Simulation summary

1. AgLi2IrH6 (P-3m1), +1% biaxial strain in the (0001) plane, other dimensions held: HSE06+BSE binding energy of the lowest direct exciton 0.539 eV, energy of the lowest bright exciton 3.291 eV, refractive index at 589 nm with excitons 2.170
2. Li2MgZrSeS3 (Pm): vdW-DF-cx formation energy -1.6 eV per atom